Calculated properties

We ran r2SCAN+rVV10 on PbSnS2 (space group Pmn21) and found that its magnetic moment is 0.00 μB per atom.
When TaW₂Ni (space group No. 129) is calculated with PBE, the magnetic moment is 0.00 μB per atom.
When Cs2KSrF6 (space group Fm-3m) is calculated with r2SCAN, the magnetic moment is 0.10 μB per atom.
When Ag3VO4 (space group Fdd2) is calculated with r2SCAN, the magnetic moment is 0.00 μB per atom.
When Cs₂UCl₆ (space group No. 164) is calculated with r2SCAN+rVV10 (remark: the magnetic order is undecided), the magnetic moment is 0.22 μB per atom.
When LaCoGe (space group No. 198) is calculated with PBE, the magnetic moment is 0.00 μB per atom.
When PbPoS3 (space group Pnma) is calculated with r2SCAN+rVV10, the magnetic moment is 0.00 μB per atom.
When BiTeI (space group No. 131) is calculated with r2SCAN+rVV10, the magnetic moment is 0.00 μB per atom.
When Ba₃Ni₂FeO₈ (space group No. 11) is calculated with r2SCAN+U (remark: the magnetic order is undecided), the magnetic moment is 0.14 μB per atom.
We ran r2SCAN on Ca₃Pa₂Si₁₀ (space group No. 166) and found that its magnetic moment is 0.00 μB per atom.
We ran r2SCAN+U on Rb₂Fe₄O₇ (space group No. 12) and found that its magnetic moment is 0.00 μB per atom.
When Ba₂MnFeO₅ (space group No. 28) is calculated with r2SCAN, the magnetic moment is 0.00 μB per atom.